DFT results

HISS predicts that an O vacancy near the interface of amorphous ZrO2 on amorphous Al2O3 (0.9 Å into the amorphous Al2O3 from interface 1, at a site bonded to 2 Al + 1 Zr) (remark: one site in one model; includes a wider rearrangement of the stack; not converged with the cell's size; a lower structure may be missing; the same calculation in HSE06 missed its lab check) has a defect level (+2/0) above EV of a-ZrO₂ of 4.79 eV.